DFT-PBEsol predicts that BaMgO2 (P4/mmm) has a shear modulus (Hill average) of 49.30 GPa, a Young's modulus (Hill average) of 125.8 GPa, a highest zone-centre vibration of the computed cell of 426.5 cm⁻¹, a Poisson's ratio (Hill average) of 0.276, a longitudinal speed of sound in a polycrystal of 5.699 km/s and a transverse speed of sound in a polycrystal of 3.170 km/s.
As measured, unstrained ZnTe (F-43m) has a band gap of 2.2 eV (approximate). DD-RSH-CAM gives ZnTe (zinc telluride) ([001], [110] shear strain component = +4.5%) a calculated smallest direct gap of 2.237 eV.
hybrid DFT (HSE06) gives AgGeP (R3m, #160) (lattice fixed to that of AgSiP) (remark: without LO-TO splitting) a top optical phonon of 460 cm⁻¹.
DFT (r2SCAN) predicts that ordered In₀.₅Ga₀.₅S (I4/mcm, #140) (remark: without LO-TO splitting) has a top optical phonon of 397 cm⁻¹.
DFT (r2SCAN) predicts that CuPt₅ (P4/mmm, #123) (lattice fixed to that of Au₅Cu) has a calculated band gap of 0.0 eV.
SevenNet-0 (machine-learned potential) gives Sc₂Se₃ (scandium(III) selenide) (Pnma, #62) (+4.5% (001) biaxial strain, out-of-plane dimension fixed) a lowest optical phonon at the zone centre (negative if imaginary) of 20.78 cm⁻¹.
r2SCAN+D4 predicts that PNSe (P32) has a lowest optical phonon at the zone centre (negative if imaginary) of 62.05 cm⁻¹, a mean electronic relative permittivity of 6.497, a long-wavelength refractive index (mean over directions) of 2.549 and a birefringence (extraordinary less ordinary index) of -0.014.
MACE-MPA-0+D3(BJ) (machine-learned potential) predicts that Zn₃Mg₂STe₄ (R3m, #160) (under biaxial strain of +0.5% in the (11-20) plane) has a volume of 28 Å³ per atom.